DFT results

formula; case; functional; remark; eQV_zz/h at the ⁷⁵As nucleus [MHz]; net spin within the atom's Voronoi cell [electrons]
zinc blende GaAs; vacancy–Si defect pair (V_Ga–Si_As), charge -1, spin 1/2, about Cs symmetry, nucleus: As with 3 Ga at 2.42 to 2.46 Å, 3.74 Å from the atom with the most spin, mean of 2 alike; DD-PBE0 on HSE06 geometries; this charge is never the stable one; -42.8; 0.037